With r2SCAN, we obtain for Cr5O8 (space group R-3m) a magnetic moment per atom of 0.15 μB/atom. With r2SCAN, we obtain for Hg2Na2O3 (space group Imm2) a magnetic moment per atom of 0.00 μB/atom. With r2SCAN, we obtain for AuRbCl2 (space group Pa-3) a magnetic moment per atom of 0.00 μB/atom. With r2SCAN, we obtain for ScZrPt2 (space group Fm-3m) a magnetic moment per atom of 0.00 μB/atom.